* FeNi9Zn2 (P4/mmm), -3% biaxial strain in the (001) plane, other dimensions held: GGA-PBEsol average nearest-neighbor distance 2.406 angstrom, d_min(Ni–first shell) 2.406 angstrom, first-shell Ni bond distance (max.) 2.471 angstrom
* InGa2Sc3N6 (indium gallium scandium nitride) (Amm2, orthorhombic), -1% biaxial strain parallel to (001): GGA-PBEsol CBM effective mass 0.11 m_0
* NbAl2Co (I4/mmm), no spin: r2SCAN meta-GGA (remark: doubtful: it includes the strain energy of another functional's geometry) energy difference ΔE relative to the calculation started from ferromagnetic (FM) order 283.0 meV per Co atom
* CdAg2SiSe3Te (Cm, monoclinic): HSE06 hybrid DFT calculated band gap 1.2 eV
* La2Ni2SnSiAs2 (P4mm): r2SCAN meta-GGA formation energy -0.9 eV per atom
* Ti4SnSe10 (titanium tin selenide) (P-3m1, trigonal): DFT-LDA density of states N(E) averaged over approximately EF ± 0.4 eV 0.366 states/eV per atom
* intermetallic Pt4NiCu3 (P4/mmm, tetragonal), -1.5% [100] uniaxial strain: PET-OMat-S (machine-learned potential) ΔE vs. the undeformed cell 1.273 meV atom⁻¹, uniaxial stress σ (positive in tension) -1.917 GPa
* ordered In0.75Ga0.25P0.5As0.5 (Cmm2, orthorhombic): PBEsol0 (remark: doubtful: it includes the strain energy of another functional's geometry) energy relative to the Amm2 ordering -6.989 meV atom⁻¹
* MnSrNa2P2O8 (P-3m1, trigonal): r2SCAN meta-GGA CBM effective mass 0.88 m_0
* zinc telluride (R3m, rhombohedral): MS2 calculated band gap 1.6 eV; vs experimental value: ZnTe (zincblende, F-43m): band gap = 2.28 eV (300 K)
* C4Br6 (C2/m, monoclinic): DFT-LDA lowest optical phonon frequency at Γ (imaginary shown as negative) -29.29 1/cm
* VSi (vanadium silicide) (P213, cubic): rMS-RPBEl density of states N(E) averaged over approximately EF ± 0.2 eV 0.470 states/eV per atom